Simulation summary

Ba2LuNbO6 (Fm-3m)
functional: hybrid DFT (HSE06)
formation energy: -3.2 eV atom⁻¹

Ac₃Ir (#164)
functional: DFT (r2SCAN)
ω_log (r2SCAN): 4.4 meV
London magnetic penetration depth of the defect-free crystal from r2SCAN: 97 nm
clean-limit coherence length (r2SCAN): 165 nm
relative width of the superconducting gap distribution on the Fermi surface (r2SCAN functional): 103 %
electron–phonon coupling constant times mean square phonon energy in r2SCAN: 22 meV²